Simulation summary

Compound  Symmetry  Case  Method  Remark  ²⁹Si principal hyperfine coupling constant (smallest in magnitude) [MHz]  Middle principal silicon-29 HFC value by magnitude [MHz]  Silicon-29 hyperfine interaction along the principal axis of strongest coupling [MHz]
diamond cubic Si  Fd-3m, cubic  pair made of substitutional Al and substitutional Au, charge -1, spin 1/2, about Cs symmetry, nucleus: Si with 3 Si at 2.32 to 2.36 Å and 1 Au at 2.36 Å, 4.11 Å from the atom with the most spin  HSE06  rough, as it's sensitive to the k-mesh; the isotropic part lacks core polarization  23.3  24.4  28.5